Simulation summary

| crystal | system | method | remark | log10(kf/s⁻¹) at 300 °C starting from the adsorbed pre-reaction complex | log10(kf/s⁻¹) at 400 °C starting from the adsorbed pre-reaction complex |
|---|---|---|---|---|---|
| OH-terminated α-cristobalite SiO₂(101) with 4.9 OH nm⁻² as single silanols | reaction In-O-H* + InMe3 → In-O-InMe2* + CH4 (next cycle's ligand exchange; following O-H* + InMe3 → O-InMe2* + CH4 and then O-InMe2* + H2O → O-InMe(OH)* + CH4 and then O-InMe(OH)* + H2O → O-In(OH)2* + CH4; the grafted In is bonded to one O and one OH of the surface), slab area 1.63 nm² per cell | transition-state theory on rev-vdW-DF2//r2SCAN+rVV10 | r2SCAN+rVV10 missed its lab check on barriers; the reference surface relaxed to a lower form; the starting fragment isn't quite the equation's | 6.9 | 7.7 |